{"compound": "clean Co(0001) surface", "system": "surface Co atom (bonded to 9 Co, and to N of the adsorbate; 0.2 Å above the adsorbate-free surface's top heavy atom) beside intact adsorbed N2, coverage 1.19 per nm²", "method": "r2SCAN on r2SCAN+rVV10 geometries", "ground-state partial charge on Co from Bader analysis [e]": 0.11, "Bader charge of Co with the core hole (hole charge included) [e]": 0.03, "m_spin at the Co site (ground state) [μB]": 1.49, "spin moment on the cobalt atom in the core-hole final state [μB]": 0.40}